Simulation summary

## AgZnTe2 (I-42d)
PET-OMat-S (machine-learned potential) results
polycrystalline shear modulus in the Voigt-Reuss-Hill approximation: 3.80 GPa
Hill-averaged Young's modulus: 11.05 GPa
elastic modulus C11: 45.83 GPa
elastic modulus C12: 43.32 GPa
elastic modulus C13: 36.12 GPa
elastic modulus C33: 44.10 GPa

## CrP2 (C2/m)
OFR2 results
D(E) averaged from about 0.2 eV below to about 0.2 eV above EF: 0.237 states/eV per atom

## Sr2Au3CuGa4 (C222), neutral interstitial nitrogen (N_i), cell size N_atoms = 30
vdW-DF2 results
D(E) averaged from about 0.4 eV below to about 0.4 eV above EF: 0.407 states/eV per atom

## InGa2Al4N7 (R3m), neutral aluminum vacancy (V_Al) (site 4 of 4), pure-element reservoirs, 42-atom supercell
r2SCAN meta-GGA results
formation enthalpy: 9.39 eV